{"compound": "alpha-cristobalite SiO2 (101) surface, single silanol coverage 4.9 /nm²", "system": "reaction Hf-O-H* + Hf(NMe2)4 → Hf-O-Hf(NMe2)3* + HNMe2 (next cycle's ligand exchange; following O-H* + HfCl4 → O-HfCl3* + HCl and then O-HfCl3* + H2O → O-HfCl2(OH)* + HCl and then O-HfCl2(OH)* + H2O → O-HfCl(OH)2* + HCl and then O-HfCl(OH)2* + H2O → O-Hf(OH)3* + HCl; the grafted Hf is bonded to one O and one OH of the surface), 1.63 nm² cell", "method": "ωB97M-V//r²SCAN+rVV10", "remark": "not checked against measurements; other bonds change too", "reaction energy after desorption of the gaseous product, relative to the separated reactants [eV]": -1.63, "pre-desorption reaction energy, from separated reactants to adsorbed products [eV]": -3.13, "E_des (product) [eV]": 1.50}
{"compound": "single Ru adatom on Ir-substituted Ta(110) (Ir in 1/4 of the top layer)", "method": "r²SCAN+rVV10", "remark": "the added element's arrangement is assumed", "shortest distance to an Ta atom at the most stable adsorption site [Å]": 2.38, "adsorption height at the most stable site, measured from the clean surface's topmost atom [Å]": 1.27, "atoms-in-molecules (AIM) charge at the lowest-energy site [e]": -0.83, "magnitude of the adatom's Hirshfeld magnetic moment (spin only) at the lowest-energy site [μB]": 0.17}
{"compound": "zinc-blende aluminum antimonide", "system": "B dopant on a Sb site, charge -2", "method": "r²SCAN + T-matrix", "remark": "not checked against measurements; the defect's scattering is probably a little low; a weak resonance can come from the cell's size", "phonon-scattering resonance frequency f_res [THz]": 3.2}
{"compound": "gas-phase reaction Ta(iBu)Cl4 → TaHCl4 + Me2C=CH2", "method": "ωB97M-V//PBE0-D3(BJ)", "remark": "not checked against measurements; the saddle lies below the separated products", "enthalpy of activation at 298 K (one step) [kJ mol⁻¹]": 79.4, "one-step free-energy barrier, ΔG‡, at T = 298 K and p = 1 bar [kJ mol⁻¹]": 85, "one-step free-energy barrier, ΔG‡, at T = 500 K and p = 1 bar [kJ mol⁻¹]": 87, "one-step free-energy barrier, ΔG‡, at T = 700 K and p = 1 bar [kJ mol⁻¹]": 89}